DFT results

Within DFT-LDA, Se [No. 12] is found to have a theoretical band-gap energy of 0.00 eV. In the lab, Se (grey (trigonal), P3121) shows a band gap of 1.8 eV.